{"compound": "Ti2In", "space_group": "P6_3/mmc", "system": "no spin", "method": "DFT (r2SCAN)", "volume [Å³/atom]": 18.4}
{"compound": "Tl2TiO3", "space_group": "Pnma", "method": "DFT (r2SCAN)", "volume [Å³/atom]": 19.3}